| compound | space group | case | method | remark | photon energy of vertical emission on hole capture at charge -3, if radiative [eV] |
|---|---|---|---|---|---|
| monoclinic HfO2 | P21/c | W on Hf's site, net spin 2 μB at charge -2 and 1 μB at charge -3, in a metastable form at charge -2 | DD-r2SCAN | one charge is never the lowest (negative U); the same atoms are lower as another defect; the host also self-traps holes; such values missed their lab check | 4.44 |